Computed values

- B3HfNb in Cmcm: r2SCAN meta-GGA bulk elastic modulus 265 GPa
- SiTeTi in P4/nmm: r2SCAN+rVV10 bulk elastic modulus 55 GPa